First-principles data

Compound  Space group  System  Method  Remark  Electron band mass [m_0]
trigonal SrVZnF6  P312, No. 149  -  r2SCAN+rVV10  -  0.58
orthorhombic CaMgS2  Cmcm, No. 63  -  r2SCAN  -  0.57
rhombohedral Sn3S4Se2  R3, No. 146  sheet, 2 layers  r2SCAN+D3(BJ)  -  0.36
triclinic AlGa2Se3  P-1, No. 2  -  HSE06+D3(BJ)  doubtful  0.39
orthorhombic CdZn4SeTe4  Imm2, No. 44  -  r2SCAN+D3(BJ)  -  0.11
monoclinic Sr2SbAsO6  C2/m, No. 12  -  LAK  -  0.32
tetragonal Sr3Ga2O6  I4/mmm, No. 139  -  PBEsol  -  0.34
PbGe2Br6  C2/m  sheet, 1 layer  rVV10  -  0.30
monoclinic HgN2  C2/m, No. 12  -  LDA  -  0.14
monoclinic CsAgS3  C2/c, No. 15  -  r2SCAN  -  0.51
monoclinic CaMg2Hg3O6  C2/m, No. 12  -  LDA  doubtful  0.48
monoclinic AlGaSeSTe  Cc, No. 9  -  PBEsol  -  0.36
monoclinic Ag2HgGeS3Te  Cm, No. 8  -  r2SCAN  doubtful: the gap is so narrow that the bands may be inverted  0.09
rhombohedral Ba3Mo2O9  R-3c, No. 167  -  r2SCAN  doubtful  3.39
Cs4K4Te3Se  I4mm  -  r2SCAN  -  0.28
rhombohedral CsCrSe2  R-3m, No. 166  -  HISS  -  0.40